## clean Ru(0001), ordered monolayer of the phosphonic acid C11H25O3P (R-PO(OH)2 → RPO3H* + ½ H2, R = undecyl)
rev-vdW-DF2 results
remark: not checked against measurements; a small difference, which magnifies errors
reaction energy per added molecule (on going from 3.17 to 3.97 per nm², negative if favourable): -3.2 eV
reaction energy per added molecule (on going from 3.97 to 4.54 per nm², negative if favourable): -3.4 eV

## a-Al2O3 with an OH site density of 7.2 sites/nm², inhibitor layer of butylphosphonic acid (bound by BuPO3H2 + OH* → PC4H10O3* + H2O), A = 1.11 nm² per cell
optB88-vdW//r2SCAN+rVV10 results
remark: r2SCAN+rVV10 missed its lab check on layers' densities and losses; one patch of a glass that a learned potential made; the slab has a lower form
reaction energy per added molecule (from 0 to 0.9 per nm²): -1.74 eV
reaction energy per added molecule (from 0.9 to 1.8 per nm²): -1.50 eV
reaction energy per added molecule (from 1.8 to 2.7 per nm²): -1.36 eV
reaction energy per added molecule (from 2.7 to 3.6 per nm²): -0.89 eV
reaction energy per added molecule (from 3.6 to 4.5 per nm²): -0.99 eV
reaction energy per added molecule (from 4.5 to 5.4 per nm²): -1.32 eV